Simulation summary

formula, symmetry, system, functional, result
La3YLu2O9, P3m1, ε_biax = -2% in the (10-10) plane, PBEsol, conduction-band effective mass 1.74 m_e
Pb3Cd2S5, I4/mmm, ε_biax = +1.5% in the (100) plane, HSE06, calculated band-gap energy 1.06 eV
VPSe, Immm, -, PBEsol, net magnetization 0.09 μB/atom
Ge8SiC7, P3m1, 2 GPa, LDA+SOC, calculated band-gap energy 0.00 eV
Fe13Ge3, Pm-3m, uniaxial strain ∥ [110]: -0.75%, CHGNet 0.3.0 (machine-learned potential), strain energy -0.529 meV/atom; uniaxial stress (tension positive) 0.882 GPa
AgAuGa2Se8, P-1, -, OFR2, density of states within about 0.4 eV of the Fermi energy 0.375 states/eV per atom
B6As5Sb, Cm, -, PBEsol, calculated band-gap energy 0.79 eV
LiSn2Cl5, P1, ε_biax = +1% in the (001) plane, HSE06, calculated smallest valence-to-conduction band gap at the same k-point 3.487 eV
Co2CrGaO6, R3, "biaxially strained by +1.6% in the (0001) plane, cell otherwise fixed", WC, net magnetization 0.30 μB/atom
Sc2IrCrO8, Cmmm, -, PBEsol, density of states within about 0.4 eV of the Fermi energy 0.459 states/eV per atom; spin polarisation near the Fermi level 19.95 %; highest spin magnetic moment among all atomic sites 1.369 μB
Au2B, Pnnm, 4 GPa, r²SCAN, volume 15.1 Å^3/atom
Rh3Ir5, I-4m2, -, PET-OMat-S (machine-learned potential), volume 14.3 Å^3/atom